| formula | symmetry | theory | median energy of the optical transitions [eV] |
|---|---|---|---|
| Ga2S2Te | I41md | DSH | 6.821 |